DFT results

hybrid DFT (HSE06) gives RbKHfO2(O2) (space group C2/c, No. 15) a calculated least direct gap of 5.35 eV and a calculated band gap with spin-orbit coupling of 5.01 eV. r²SCAN+rVV10 predicts that TlIn2F7 (space group C2/m, No. 12) has a volume of 14.7 Å³/atom. DFT (r2SCAN) predicts that BaBi2S4(001) surface (space group Pnma, No. 62) has a surface energy of 0.46 J/m2. hybrid DFT (HSE06) predicts that RbSrLa(PO4)2 (space group P64) has a calculated band gap of 6.28 eV. r²SCAN+rVV10 gives WSi2P4 (space group P63/mmc) a mean surface energy of the equilibrium shape of 0.40 J/m², a share of the equilibrium shape on its main form of face of 83 %, a flatness of the equilibrium shape of 8.91, an elongation of the equilibrium shape of 1 and a sphericity of the equilibrium shape of 0.47. hybrid DFT (HSE06) predicts that In15SbO24 (space group R3, No. 146) has an energy of formation of -1.58 eV/atom. r²SCAN+U gives Al2WO6(211) surface (space group P4_2/mnm, No. 136) a surface energy of 1.19 J/m2. r²SCAN+rVV10 gives the (101) surface of (CO2)(SO2F2) (space group P-42_1m, No. 113) a surface energy of 0.11 J/m2.